Compound	System	Method	Remark	Result
reaction MoCp(CO)2* → Mo(CO)2* + (Cp)* on Mo(321)	-	rev-vdW-DF2	this method puts whole depositions too far uphill	reaction energy relative to isolated adsorbed species, without coadsorbate interactions -0.50 eV
OSiO(ads) → SiO(ads) + O(ads) on the Ru(0001) surface	-	rev-vdW-DF2	not checked against measurements	reaction energy relative to isolated adsorbed species, without coadsorbate interactions -0.19 eV
dimerized Si(100)-(2×1) surface saturated with one H atom per dimer atom	reaction PCl3 → PCl2* + Cl* (opening one of the surface's Si-Si bonds), 1.18 nm² cell	HSE06-D3(BJ)//r2SCAN+rVV10	not checked against measurements	ΔE, separated reactants → adsorbed products, annealed surface -1.15 eV